DFT results

orthorhombic PbSiGe<sub>2</sub> [Pmm2]
functional: PET-OMat-S (machine-learned potential)
E<sub>f</sub>: 0.2 eV/atom

tetragonal ordered Hf<sub>0.5</sub>Ti<sub>0.5</sub>O<sub>2</sub> [I4<sub>1</sub>md]
functional: GGA-PBEsol
cell volume per atom: 11 Å3/atom

HfZr2O6 [Cm]
functional: HSE
calculated energy band gap: 5.6 eV

trigonal Sc<sub>5</sub>FePo<sub>6</sub> [P-31m]
functional: HSE
remark: not the ground state
magnetic moment per atom: 0.2 Bohr magnetons per atom

rhombohedral ordered Sn<sub>0.2</sub>Ge<sub>0.8</sub> [R3m]
functional: PET-OMat-S (machine-learned potential)
remark: without LO-TO splitting
top zone-centre optical mode: 265 cm^-1

CaAuCuSi2 [I-4m2]
functional: GGA-PBEsol
lowest Γ-point phonon frequency excluding acoustic modes (imaginary reported as negative): 85.30 cm^-1
basal-plane ρ<sub>e</sub>-ph at 300 K: 12.09 micro-ohm cm
phonon-limited electrical resistivity ρ<sub>c</sub> at 300 K: 7.960 micro-ohm cm
electron-phonon interaction constant lambda: 0.260
mean free path of electrons at 300 K: 14.07 nm

monoclinic SrH<sub>2</sub>PbO<sub>2</sub>Br<sub>2</sub> [Cm]
functional: HSE03
CBM effective mass: 0.59 m₀

monoclinic YSAt [P2<sub>1</sub>/m]
functional: r²SCAN
CBM effective mass: 1.17 m₀

Hf2Sn2Te5S3 [P1, no. 1]
functional: BEEF-vdW
remark: doubtful: it includes the strain energy of another functional's geometry
E<sub>f</sub>: -0.6 eV/atom

cubic PtCuAl<sub>2</sub> [Fm-3m]
functional: r²SCAN
remark: without LO-TO splitting
top zone-centre optical mode: 298 cm^-1

Ti6Sn2O [Fm-3m]
functional: SG4
cell volume per atom: 16 Å3/atom

tetragonal Ca<sub>3</sub>AgSn<sub>2</sub> [P4/mmm]
functional: GGA-PBEsol
cell volume per atom: 26 Å3/atom

trigonal Cs<sub>2</sub>KAt<sub>3</sub> [P-3m1]
functional: DD-r2SCANH
calculated energy band gap: 5.4 eV

trigonal ZrTi<sub>2</sub>Os<sub>3</sub> [P-3m1]
functional: GGA-PBEsol
cell volume per atom: 15 Å3/atom

Na2ThSb2 [P-3m1]
functional: HSE
calculated energy band gap: 1.2 eV

rhombohedral LaAuGa<sub>2</sub> [R-3m], biaxially strained by +1.5% in the (0001) plane
functional: r2SCAN+SOC
density of states within about 0.2 eV of the Fermi energy: 0.414 states/eV per atom
Fermi velocity averaged over the Fermi surface: 5.920 10⁵ m/s
E(ε) − E(0): 4.947 meV/atom
mean in-plane stress (negative in compression): 2.386 GPa